{"compound": "rhombohedral GaGe₂Si₄As", "space_group": "R3m, no. 160", "method": "r2SCAN", "density [g/cm³]": 3.90, "energy above competing phases [meV/atom]": 34, "cohesive energy [eV/atom]": 4.10}
{"compound": "trigonal Al₅Mn₃N₈", "space_group": "P3m1, no. 156", "method": "r2SCAN", "density [g/cm³]": 3.94, "energy above competing phases [meV/atom]": 153, "cohesive energy [eV/atom]": 5.21, "states at Fermi level [per eV per atom]": 0.26}
{"compound": "trigonal DySi₃O", "space_group": "P3̄m1, no. 164", "method": "r²SCAN+rVV10", "density [g/cm³]": 4.79, "energy above competing phases [meV/atom]": 12}
{"compound": "YPd2Sn", "space_group": "Fm-3m", "method": "PBEsol", "density [g/cm³]": 9.31, "energy above competing phases [meV/atom]": 21, "states at Fermi level [per eV per atom]": 0.48}
{"compound": "rhombohedral Ag₂Ti₅C₃", "space_group": "R3̄m, no. 166", "method": "PBEsol", "density [g/cm³]": 6.27, "energy above competing phases [meV/atom]": 33, "states at Fermi level [per eV per atom]": 0.75}
{"compound": "Hf5TaC6", "space_group": "C2/m", "method": "r2SCAN", "density [g/cm³]": 12.98, "energy above competing phases [meV/atom]": -6, "cohesive energy [eV/atom]": 8.17, "states at Fermi level [per eV per atom]": 0.15}
{"compound": "RbCuTeS3", "space_group": "Pbca", "method": "r²SCAN+rVV10", "density [g/cm³]": 4.13, "energy above competing phases [meV/atom]": 7, "cohesive energy [eV/atom]": 3.32}
{"compound": "orthorhombic Zr₃CrSc₃MgN₈", "space_group": "Pmmm, no. 47", "method": "r2SCAN", "density [g/cm³]": 5.49, "energy above competing phases [meV/atom]": 28, "cohesive energy [eV/atom]": 6.36, "states at Fermi level [per eV per atom]": 0.17}
{"compound": "triclinic AlGaCuF₇", "space_group": "P1̄, no. 2", "method": "r²SCAN+D4", "density [g/cm³]": 4.07, "energy above competing phases [meV/atom]": 83}
{"compound": "orthorhombic Mn₂BaOTe₂", "space_group": "Pmmn, no. 59", "method": "r²SCAN+rVV10", "density [g/cm³]": 5.26, "energy above competing phases [meV/atom]": -11, "cohesive energy [eV/atom]": 4.39}
{"compound": "triclinic ZrBiYPbO₆", "space_group": "P1̄, no. 2", "method": "r²SCAN+rVV10", "density [g/cm³]": 7.44, "energy above competing phases [meV/atom]": 49, "cohesive energy [eV/atom]": 5.96}
{"compound": "cubic Ir₇Sc₄Ge₆", "space_group": "Im3̄m, no. 229", "method": "r2SCAN", "density [g/cm³]": 12.05, "energy above competing phases [meV/atom]": -109, "cohesive energy [eV/atom]": 6.18, "states at Fermi level [per eV per atom]": 0.38}
{"compound": "cubic CoMnTiGe", "space_group": "F4̄3m, no. 216", "method": "r2SCAN", "density [g/cm³]": 8.11, "cohesive energy [eV/atom]": 4.45}
{"compound": "MgZn2InO4", "space_group": "I-42m", "method": "r2SCAN", "density [g/cm³]": 5.29, "cohesive energy [eV/atom]": 4.06, "states at Fermi level [per eV per atom]": 0.143}
{"compound": "monoclinic VOF₃", "space_group": "P2₁/c, no. 14", "method": "r2SCAN", "density [g/cm³]": 3.03, "energy above competing phases [meV/atom]": -40, "cohesive energy [eV/atom]": 4.90, "measured": "VOF3 (phase not stated): density = 2.459 g/cm³ (293 K, pycnometry)"}
{"compound": "hexagonal CuPdGe", "space_group": "P6̄2m, no. 189", "method": "r2SCAN", "density [g/cm³]": 9.66, "energy above competing phases [meV/atom]": 84, "cohesive energy [eV/atom]": 4.15, "states at Fermi level [per eV per atom]": 0.42}